crystal & case & theory & smallest F-Ti-MeCp angle [degrees] & largest F-Ti-MeCp angle [degrees] \\
\hline
gaseous Ti(MeCp)F3⁺ & doublet, cation of: trifluoro(methylcyclopentadienyl)titanium & ωB97X-D3(BJ) & 108 & 113 \\